cubic Ge4ScSn3 (space group Pm-3m)
functional: PBE
formation energy from the elements: 0.04 eV per atom

hexagonal As2CEu2Sc2 (space group P-6m2)
functional: SevenNet-l3i5 (machine-learned potential)
formation energy from the elements: -0.66 eV per atom